compound, symmetry, case, functional, calculated band gap [eV]
potassium hydrogen fluoride (KHF2), #140, under biaxial strain of +1.2% in the (110) plane, HSE06@PBE, 9.68